{"compound": "Ti-decorated Σ5 (310)[001] symmetric tilt grain boundary in bcc W", "system": "substituting for W, 3.15 solute atoms per nm²", "method": "LAK + Landauer transport", "remark": "the same calculation in r2SCAN missed its lab check on pure metals' clean boundaries; the solute hardly binds there; the solute's site lies off the boundary plane; may not be converged", "increase in resistance-area product over the clean boundary [fΩ m²]": 0.2, "area-specific resistance [fΩ m²]": 1.48, "average probability of electron reflection [%]": 53.2, "Landauer conductance divided by cross-sectional area [×10¹⁵ S/m²]": 0.3588}
{"compound": "Cl at the Σ5 (310)[001] symmetric tilt grain boundary in fcc Ir", "system": "substituting for Ir, 1.07 solute atoms per nm²", "method": "PBEsol with spin–orbit coupling + Landauer transport", "remark": "the same calculation in r2SCAN missed its lab check on pure metals' clean boundaries; may not be converged", "increase in resistance-area product over the clean boundary [fΩ m²]": -0.018, "area-specific resistance [fΩ m²]": 0.807, "average probability of electron reflection [%]": 61.2, "Landauer conductance divided by cross-sectional area [×10¹⁵ S/m²]": 0.7578}